Calculated properties

compound & space group & case & theory & remark & ratio to the bulk's conductivity (at the same constant relaxation time) \\
\hline
ScAl$_{3}$ & Pm$\bar{3}$m & free-standing (111) slab, 0.71 nm thick,, 3-atomic-layer slab, ordered Cl adsorption on the top side at a coverage of 3.5 × 10¹⁴ atoms/cm², conduction along [10$\bar{1}$] at 300 K & r2SCAN & not checked against measurements & 0.210 \\